DFT results

W5Mo (No. 65); r2SCAN meta-GGA; W 5d electron count per atom (filled states): 4.9; E_F-referenced center of mass of the occupied W 5d partial DOS: -3.23 eV; Mo 4d electron count per atom (filled states): 5.2; E_F-referenced center of mass of the occupied Mo 4d partial DOS: -3.13 eV